DFT (LDA) predicts that a sheet of SnSi2C3 [Imm2] (1 layer) has a density of states within about 0.2 eV of the Fermi level of 0.195 states/eV per atom.
DFT-PBEsol predicts that Cu₂Ni [Immm, No. 71] has a density of states within about 0.2 eV of the Fermi level of 0.571 states/eV per atom and a mean Fermi velocity of 4.624 10⁵ m/s.
DFT-PBEsol predicts that the (111) facet of L12 Ni₃Cu (6.0 Å film) (remark: doubtful) has a density of states within about 0.2 eV of the Fermi level of 1.389 states/eV per atom.
DFT-r2SCAN gives the (110) facet of GaIrLi₂ [F4̄3m, No. 216] (4.2 Å film) a density of states within about 0.2 eV of the Fermi level of 0.378 states/eV per atom.
DFT-PBE gives the (010) facet of α-elemental gallium (7.8 Å film) (remark: doubtful) a density of states within about 0.2 eV of the Fermi level of 0.439 states/eV per atom.
DFT-r2SCAN predicts that the (001) surface of TiAu2 [I4/mmm] (8.5 Å film) has a density of states within about 0.2 eV of the Fermi level of 1.014 states/eV per atom, a spin polarisation near the Fermi level of 19.07 % and a largest spin moment on one atom of 0.537 μB.
rev-vdW-DF2 predicts that the (010) surface of ZrTi2N3 [Immm] (8.8 Å film) has a density of states within about 0.2 eV of the Fermi level of 0.494 states/eV per atom.
DFT-r2SCAN predicts that the (100) facet of NiLaSi [I4₁md, No. 109] (8.4 Å film) has a density of states within about 0.2 eV of the Fermi level of 0.743 states/eV per atom.
DFT-PBEsol gives the (001) facet of cobalt metal [Fm3̄m, No. 225] (19.1 Å film) a density of states within about 0.2 eV of the Fermi level of 1.129 states/eV per atom, a spin polarisation near the Fermi level of -73.63 % and a largest spin moment on one atom of 1.845 μB.
DFT-PBEsol gives V₂SbTeS [P2₁/m, No. 11] a density of states within about 0.2 eV of the Fermi level of 0.568 states/eV per atom.
DFT (LDA) predicts that CuSe [P4/nmm] has a density of states within about 0.2 eV of the Fermi level of 0.671 states/eV per atom and a mean Fermi velocity of 4.588 10⁵ m/s.
DFT-PBE gives the (10-10) surface of CoNi2Al3 [P-3m1] (17.5 Å film) a density of states within about 0.2 eV of the Fermi level of 0.640 states/eV per atom.